First-principles data

crystal; space group; theory; remark; result
orthorhombic VAl2O5; Cmcm; HSE06; the magnetic order is undecided; "largest atomic moment 0.77 μB; magnetisation 0.15 T; lead of parallel spins over the best other order 0.0 meV per magnetic atom"
monoclinic W2Zr5Sc4C8; C2/m; r2SCAN; the magnetic order is undecided; "largest atomic moment 0.04 μB; magnetisation 0.03 T; size of the spin polarisation at Fermi level 3 %"